Simulation summary

At the r2SCAN with HSE06 band edges level, the PtGe$_{2}$/InAlP$_{2}$ (110) contact (remark: this method failed a lab check: a barrier's change between two contacts on one III–V crystal; this method failed a lab check: a barrier's change between two nitrides or other such compounds on Si or Ge) shows an n-type SBH of 1.41 eV and a p-type SBH of 0.82 eV.
At the r2SCAN+rVV10 with HSE06 band edges level, the InGaSb$_{2}$ (100) [zincblende (110)]/CuAlSe$_{2}$ (110) heterojunction shows a valence band step from the substrate to the film of 1.13 eV and a conduction band step from the substrate to the film of -1.07 eV.
At the r2SCAN with HSE06 band edges level, YGa2 on Ga2AsP(001) (remark: this method failed its lab check) shows an n-type SBH of 0.96 eV and a p-type SBH of 0.85 eV.
According to DFT (r2SCAN), amorphous Tb$_{0.8}$Si$_{0.2}$O$_{1.6}$ deposited on GaN (remark: a learned potential made the glass) has a ρ (insulator) of 6.935 g/cc and a gate dielectric optical permittivity ε$_{opt}$ of 3.522.
At the r2SCAN+rVV10 level, BL AlTe (remark: this method failed a lab check: work of separation) shows an ideal work of separation of 0.218 J m⁻².
At the r2SCAN with HSE06 band edges level, a crystalline Rh gate electrode on amorphous ZrO$_{2}$, with 4.5 interfacial O atoms per nm² (remark: a learned potential made the glass; doubtful) shows a p-type SBH of 2.643 eV.
At the r2SCAN+rVV10 level, Cu$_{2}$ZnGeTe$_{4}$ (001) with a LaPd$_{3}$ (100) overlayer (remark: this method failed a lab check: work of separation) shows a work of separation W$_{sep}$ of 2.36 J m⁻².
At the r2SCAN+rVV10 with HSE06 band edges level, P21/c Ba3As14(011) on P63mc CdS(10-10) shows a valence band step from the substrate to the film of 1.38 eV and a conduction band step from the substrate to the film of 0.95 eV.